When a surface Ru atom (bonded to 9 Ru, and to Cl of the adsorbate; level with the adsorbate-free surface's top heavy atom; one of 5 alike) beside the adsorbed product of the step SiH2Cl* → SiH2* + Cl* (earlier: SiH2Cl2 dissociates at its bond to Cl) on pristine Ru(0001) (adsorbate coverage of 0.99 per nm²) is calculated with r²SCAN+rVV10 (remark: two H had left the Si atom beforehand, which the equation doesn't show; the product may have lower forms), the shortest bond length Ru-Ru is 2.57 Å, the longest bond length Ru-Ru is 2.73 Å and the bond length Ru-Cl (to the adsorbate) is 2.47 Å.